Computed values

## tetragonal Zr2GeSiS2 (P-4m2)
PW91 results
remark: doubtful: it includes the strain energy of another functional's geometry
formation energy per atom: -1.20 eV atom⁻¹